Calculated properties

Within r²SCAN with spin–orbit coupling, La2ONBr (space group C2/m) is found to have a spin splitting of the valence band of 0.00 meV, a k-linear spin-splitting coefficient of the valence band of 0.00 eV Å, a spin-splitting energy ΔE (CB) of 0.00 meV and a linear spin-splitting coefficient of the conduction band of 0.00 eV Å.
Within r²SCAN+rVV10, ZnHPO4·H2O (space group P-1, triclinic) is found to have a modulus of rigidity of 23.6 GPa, a Young's modulus (Y) of 62.1 GPa, a transverse contraction ratio of 0.32, a ρ of 3.18 g/cm3, a bulk modulus of elasticity of 56.3 GPa and an elastic anisotropy index Aᵁ of 0.98.
Within r²SCAN, RbTiVS4 (space group Cm, monoclinic) is found to have a Néel temperature TN of 73 K, a magnetic ordering temperature in the mean-field approximation of 210 K, a ΘCW of 137 K, a spin-wave bandwidth of 99 meV and a maximum spin-wave velocity of 12 km/s.
Within r²SCAN, Sc2SbO (space group Pmmn, orthorhombic) is found to have a per-atom electron population of the occupied Sc(3d) states of 1.7, an occupied Sc 3d band centre relative to EF of -3.40 eV, a per-atom electron population of the occupied Sb(5s) states of 1.6, an occupied Sb 5s band centre relative to EF of -10.24 eV, a per-atom electron population of the occupied Sb(5p) states of 4.0 and an occupied Sb 5p band centre relative to EF of -3.21 eV.